Calculations on H2O-adsorbed slab of hydroxylated tetragonal SrTiO3(001), SrO-ended, with 3.3/nm² OH bridging pairs of Sr and 3.3/nm² lattice OH (molecular adsorption, coverage 0.83 nm⁻²) with r²SCAN+rVV10 (remark: the real surface's reconstruction is left out; the surface is metastable, as it has a lower form) yield a shortest bond from adsorbate O to surface Sr of 2.65 Å, a shortest hydrogen bond (O-H···O, from the adsorbate's H to the acceptor) of 1.66 Å and a largest change in O-H bond length on adsorption of 0.050 Å.